Calculated properties

Q: What does DD-RSH-CAM give for zinc on the aluminum site in AlAs (remark: this charge state isn't settled)?
A: The distance from the Zn atom to its nearest neighbour, As (charge 0) is 2.45 Å, the displacement of the Zn atom from the lattice site (charge 0) is 0.06 Å, the distance from the Zn atom to its nearest neighbour, As (charge -1) is 2.47 Å and the displacement of the Zn atom from the lattice site (charge -1) is 0.00 Å.

Q: What does DD-RSH-CAM give for zinc on the aluminum site in luzonite Ga0.75Al0.25As (an ordered alloy)?
A: The distance from the Zn atom to its nearest neighbour, As (charge -1) is 2.46 Å and the displacement of the Zn atom from the lattice site (charge -1) is 0.00 Å.